Crystal  Symmetry  System  Theory  Remark  Result
pristine GaN(10-10)  -  Pt atom (bonded to 4 C, and to N of the surface) of intact adsorbed Pt(MeCp)Me3, surface concentration Γ = 1.01 nm⁻²  PBEsol ΔSCF on r2SCAN+rVV10 geometries  its lab check passed, but had no case like this; partly dissociated, with a bond stretched by over 18%; its calibration, in a metal, may not carry over; at best metastable, as a reacted form is lower; less sure for a transition metal in a compound  core-level Pt 4f7/2 binding energy (from the vacuum level of the adsorbate-free surface, calibrated to one measured line) 78.30 eV
cyclo[C(CH2CH3)CH(O)CHCHCH]* → EtCp* + O* on Rh(100)  -  -  optB88-vdW//rev-vdW-DF2  the same calculation in rev-vdW-DF2 missed its lab check  activation barrier from the adsorbed reactant 0.69 eV
F-covered monoclinic ZrO2(-111), 18.0 F atoms/nm²  -  reaction Zr(HCOO)3* + F* + HCOOH(g) → Zr(HCOO)4* + HF(g) at a top Zr atom (originally bonded to 6 F; already out on the surface, 6.4 Å from its lattice site), reconstructed surface, 1.33 nm² cell  ωB97M-V//r2SCAN+rVV10  not checked against measurements; includes a rearrangement of the surface; the last uptake includes an O atom's return to its site; the surface has many rebuilt forms, and lower ones may exist; the surface is metastable, as it has a lower form  reaction energy of the ligand's uptake -0.22 eV
copper substituting for silicon at the Σ5 (210)[001] symmetric tilt grain boundary in fluorite NiSi2  -  1 solute atom per 1.30 nm²  r²SCAN  not checked against measurements  segregation energy from a substitutional site in bulk NiSi2 (negative if bound) (most stable site) 0.07 eV
wurtzite AlN  P63mc  Ga on Al's site next to a vacancy of Al, net spin 2 μB at charge +1 and 3 μB at charge 0  r2SCAN + one-dimensional multiphonon theory with HSE06 coupling  may be a broken-symmetry spin state; such values missed their lab check badly, and real capture can be far faster  direct multiphonon capture cross-section at 300 K (hole capture at charge 0) 4.4e-15 cm²
NbAl3  I4/mmm  vacancy-assisted nickel migration, substitutional on the Al site, paired with an Al vacancy, chemical potentials limited by the elemental phases or spontaneous vacancy formation, competing compounds neglected  PBEsol on r2SCAN geometries  the same calculation in r2SCAN missed its lab check; diffusion in real samples may be far faster  activation energy of diffusion with equilibrium vacancies (Nb-rich) 3.74 eV; activation energy of diffusion with equilibrium vacancies (Al-rich) 4.31 eV
bixbyite-structured Y2O3 (111) surface without adsorbates  -  etch step PF3(g) → F (on 3 Y) + PF2 (on 1 O and 1 Y) (PF3 breaking its P-F bond), cell area 1.94 nm²  r2SCAN+rVV10  not checked against measurements; the adsorbed state is a chemically bound adduct; the path starts from an adduct  adsorption energy before reaction (negative if bound) -1.18 eV
an O vacancy with added F near the interface of amorphous HfO2 on amorphous Al2O3  -  5.0 Å into the amorphous Al2O3 from interface 1  r²SCAN  one site in one model; includes a wider rearrangement of the stack; a lower state of another sort isn't counted; an unsure charge correction; a lower structure may be missing; not checked against measurements  passivation reaction energy (negative if exothermic) exchanging atoms with F2 molecules (Fermi level at mid-gap of amorphous HfO2) -5.49 eV; passivation reaction energy (negative if exothermic) from HF, releasing 1/2 H2 (Fermi level at mid-gap of amorphous HfO2) -2.67 eV
tetragonal (P42/nmc) ZrO2 co-doped with Al on 6.25% and Si on 3.12% of the cation sites, with compensating vacancies on 1.56% of the O sites  -  σ = 0, single SQS configuration, Zr29Al2SiO63  PBEsol  the same calculation in r2SCAN+rVV10 missed its lab check; the polar phase is strongly distorted  energy relative to the polar Pca21 phase -27.5 meV per formula unit
HfO2  Pca21  titanium-for-hafnium substitution next to a scandium-for-hafnium substitution (Ti_Hf–Sc_Hf), spin-1/2 center with charge 0 and roughly C1 symmetry  r2SCAN on HSE06 geometries  a lower, rearranged state exists; the electron may be partly the host's own  net spin on all the Hf atoms -0.02 electrons; net spin on all the O atoms 1.06 electrons; net spin on all the Sc atoms -0.01 electrons; net spin on all the Ti atoms -0.04 electrons
cubic GaSb  -  scandium-for-gallium substitution (Sc_Ga)  DD-RSH-CAM  -  distance from the Sc atom to its nearest neighbour, Sb (charge 0) 2.74 Å; displacement of the Sc atom from the lattice site (charge 0) 0.20 Å
N-substituted o-ZrO2 (Pca2₁, polar) with N on 3.12% of anion sites and compensating vacancies on 1.56% of O sites  -  constrained to polar-phase (001) (ε_biaxial = 0%), own most stable orientation, Zr32O61N2 per cell  r2SCAN+rVV10  not checked against measurements  shortest edge of the pseudocubic cell 5.064 Å; middle edge of the pseudocubic cell 5.102 Å; longest edge of the pseudocubic cell 5.266 Å
amorphous InGaO_x (In/Ga = 1/5)  -  O atom (bonded to 2 Ga; to 1 In and 2 Ga without the defect; 3.98 Å from the defect) at an O vacancy (charge +2; the missing O was bonded to 1 In and 2 Ga; nearest metals Ga at 1.9 Å, In at 2.2 Å, Ga at 2.3 Å, Ga at 3.2 Å and Ga at 3.3 Å)  r²SCAN  such values missed their lab check; a learned potential made the glass  quadrupole coupling C_Q of ¹⁷O -5.69 MHz; field-gradient asymmetry η 0.39
Ge(111), with one Br on each top Ge atom  -  etch step F2(g) → 2 F (together on the site's own Ge), with the surface's Ge-Ge (the named bond) and Ge-Ge (the named bond) parted, which frees GeBr2F2 (the first reaction of F2 near the Ge-Ge back bond of (*Ge)2GeBr2; once the site has reacted with 1 Br2), 1.25 nm² cell  r2SCAN+rVV10  an adsorbed atom starts beneath the surface; includes the strain of a crowded layer  zero-point correction to the reaction energy (from the separated reactants to the product) 0.05 eV
gaseous Cr(CO)4(PMe3)  -  name: tetracarbonyl(trimethylphosphine)chromium  ωB97M-V//ωB97X-D3(BJ)  -  Cr 3d share of the orbital emptied by vertical ionization 74 %; O 2p share of the orbital emptied by vertical ionization 14 %; C 2p share of the orbital emptied by vertical ionization 10 %; root-mean-square radius of the orbital emptied by vertical ionization 1.6 Å
monoclinic ZrO2  P21/c  Ni on Zr's site, charge +2, spin 1, about C1 symmetry, nucleus: O with 1 Ni at 1.86 Å and 2 Zr at 2.11 to 2.17 Å, 2.59 Å from the atom with the most spin  DD-PBE0 on HSE06 geometries  a lower, rearranged state exists  isotropic ¹⁷O hyperfine coupling a -2.99 MHz; axial ¹⁷O hyperfine coupling b (A∥ = a + 2b) -3.42 MHz; quadrupole coupling eQVzz/h of ¹⁷O -7.99 MHz; net spin on the atom (in its Voronoi cell) 0.030 electrons
a stack of MoS2, MoS2 and WS2 (bottom to top) in AbA BaB AcA stacking  -  sites lettered from the bottom, anions in capitals, strained to a common lattice  optB86b-vdW  not checked against measurements; this method probably binds layers somewhat too strongly  interlayer binding energy (per interface) 25.18 meV/Å²
short-circuited VN(111)/wz-GaN(0001)/VN(111) heterostructure with each electrode terminated by its N plane  -  MFM stack with abrupt interfaces, single-domain FE of 8 cation layers, rock-salt-phase VN strained to the FE lattice  LDA on r2SCAN+rVV10 geometries  the same calculation in HSE06 missed its lab check; an electrode reconstructed; sensitive to spin; in GaN, electron barriers came out too high and hole barriers too low  electron barrier (interface that the polarization points away from) 0.72 eV; electron barrier (interface that the polarization points toward) 0.95 eV; hole barrier (interface that the polarization points away from) 1.26 eV; hole barrier (interface that the polarization points toward) 1.02 eV
Sc-doped antipolar orthorhombic Pbca ZrO2 with 12.5% Sc on the cation sites and 3.12% charge-compensating O vacancies on the O sites  -  polar-phase (111) in-plane lattice, ε∥ = +2%, this phase in its lowest-energy epitaxial orientation, single quasirandom Zr28Sc4O62 supercell  r²SCAN  not checked against measurements  calculated band gap (counting any defect levels) 4.1 eV
4H-SiC(000-1) with bilayer-height steps and H termination away from the reaction site  -  reaction BH2* → BH* + H* (decomposition of an adsorbed fragment; the group's H moves to a surface Si atom that is two bonds from its site) at two neighbouring atoms of a step's edge (Si-BH2 and bare Si), 2.62 nm² supercell  ωB97M-V//r2SCAN+rVV10 with a CCSD(T) cluster correction  not checked against measurements  reaction energy 0.39 eV
a Si dangling bond (backed by two Si and one O) near the interface of SiO2 on Si0.75Ge0.25(001) strained to Si  -  0.7 Å into the Si0.75Ge0.25 from interface 2, total charge 0, reaction: Si-F → bare Si + F in a nearby bond  r²SCAN  one path at one site in one model; not checked against measurements  reaction energy (final less initial state) 2.08 eV
β-Si3N4(0001) with 6.0 OH and 6.0 NH per nm²  -  C atom (in C12H33HfN4; bonded to 3 H and C; one of 4 alike) of reacted Hf(NEtMe)4 (turned into C12H33HfN4 (with H from the slab, on O)), coverage 0.67 per nm²  r2SCAN+rVV10  the surface is metastable, as it has a lower form; other products may be lower  bond length C-H 1.09 Å; bond length C-C 1.53 Å; height above the adsorbate-free surface's top heavy atom 5.9 Å
OH-terminated α-cristobalite SiO2(101) with 4.9 single Si-OH groups per nm²  -  band of the O-H stretch of hydrogen-bonded OH bonded to Hf and Si (one mode per cell) at the reacting site before the step O-HfBr3* + H2O → O-HfBr2(OH)* + HBr (earlier: HfBr4 binds at O-H and loses Br as HBr), 1.6 nm² surface cell  PBEsol  -  mean length of the stretching bonds 0.999 Å
zinc-blende AlAs  -  aluminum-site vacancy (V_Al), N↑ − N↓ equivalent to 2 μB at q = +1 and 3 μB at q = 0, higher-lying local minimum at q = +1  DD-r2SCAN  the same atoms are lower as another defect; may be a broken-symmetry spin state; the spin is unsure  transition level above valence band (+1/0) 0.16 eV; transition level below conduction band (+1/0) 2.18 eV
interface model of monoclinic HfO2(001) on a-SiO2  -  Si atom (bonded to 3 O at 1.60 to 1.64 Å and 1 N at 1.85 Å; bonded to the added N; 1.3 Å into the amorphous SiO2 from the interface) at an O vacancy with added N (charge +3; 0.6 Å into the amorphous SiO2 from the interface) in a stack  HSE06 ΔSCF  atoms' shifts narrowly missed their lab check; one small model of the interface; includes a wider rearrangement of the stack; atoms move off their sites; the atoms were relaxed in a higher electronic state; the frozen core made Si's shifts 12% too large in test molecules  core-level Si 2p binding-energy shift (relative to the same atom without the defect) 1.23 eV
rock-salt MgO  -  scandium-for-magnesium substitution next to a scandium-for-magnesium substitution (Sc_Mg–Sc_Mg), charge +1, spin 1/2, about D2h symmetry, nucleus: O with 6 Mg at 2.09 to 2.10 Å, 4.71 Å from the atom with the most spin, mean of 2 alike  HSE06  -  isotropic ¹⁷O hyperfine coupling a -2.04 MHz; axial ¹⁷O hyperfine coupling b (A∥ = a + 2b) -0.26 MHz; quadrupole coupling eQVzz/h of ¹⁷O 0.30 MHz; field-gradient asymmetry η 0.12; net spin on the atom (in its Voronoi cell) 0.002 electrons; net p spin on the atom (in its PAW sphere) 0.001 electrons
clean (010) surface of the β polymorph of Ga2O3  -  band of the antisymmetric Mo-O stretch of O bonded to Ga and Mo (mixed with the Ga-O stretch of O bonded to Ga and Mo; one mode per cell) at the reacting site after the step MoO2Cl2 → MoO2Cl* + Cl*, 1.4 nm² surface cell  rev-vdW-DF2  other bonds also changed, which the equation doesn't show; the product may have lower forms  mean length of the stretching bonds 1.820 Å
Si(100)-(2×1), with one F on each dimer atom  -  etch step (*Si)2(*SiF)SiF + ClF(g) → (*Si)2SiF2 + *SiClF (ClF breaking the Si-Si dimer bond), 1.18 nm² cell  r2SCAN+rVV10  the molecule's second half may instead land elsewhere or escape  length of the new Si-F bond in the product 1.58 Å; length of the new Si-Cl bond in the product 2.02 Å
Pt(CH2CHCH2)2* + O* -> Pt(CH2CHCH2)* + CH2CH(CH2)O* on Pt (111)  -  -  rev-vdW-DF2  this method puts whole depositions too far uphill  reaction energy (each species adsorbed separately) 0.05 eV
α-quartz GeO2  P3121  hydrogen at an interstitial site next to a hafnium-for-germanium substitution (H_i–Hf_Ge), ground-state configuration in each charge state  HSE06  not checked against measurements  change in formation energy at a hydrostatic volume change of -1.5% (charge +1, Fermi level at the valence band top) 47 meV; change in formation energy at a hydrostatic volume change of +1.5% (charge +1, Fermi level at the valence band top) -46 meV; change in formation energy at -2% biaxial strain in the (001) plane (charge +1, Fermi level at the valence band top) 105 meV; change in formation energy at +2% biaxial strain in the (001) plane (charge +1, Fermi level at the valence band top) -85 meV; change in formation energy at -1% strain under uniaxial stress along [100] in the most favourable orientation (charge +1, Fermi level at the valence band top) -10 meV; change in formation energy at +1% strain under uniaxial stress along [100] in the most favourable orientation (charge +1, Fermi level at the valence band top) -42 meV
AlF3 in amorphous form  -  reaction Al* + 3 F* + TMEDA(g) → Al vacancy + AlF3(TMEDA)(g) (TMEDA = tetramethylethylenediamine) at a top Al atom (originally bonded to 5 F), 1.39 nm² supercell  RPBE//r2SCAN+rVV10  not checked against measurements; one site of one small amorphous model  overall reaction energy per atom removed 1.11 eV
the reaction HCOOH* → HCOO* + H* on Mo(110) precovered with 2.7 N(CH3)2 per nm²  -  1.12 nm² cell  RPBE//rev-vdW-DF2  -  activation barrier from the adsorbed reactant 0.37 eV; reverse activation barrier from the separately adsorbed products 1.78 eV; energy of the transition state less that on the clean surface, both relative to the gas 0.01 eV